| compound | space group | method | remark | alloy formation enthalpy from the P4/mmm parent compounds Ti₃Fe₂Zn and Ti₃Fe₂In [meV atom⁻¹] |
|---|---|---|---|---|
| Ti₆Fe₄ZnIn | I4/mmm | WC | doubtful: it includes the strain energy of another functional's geometry | 14.91 |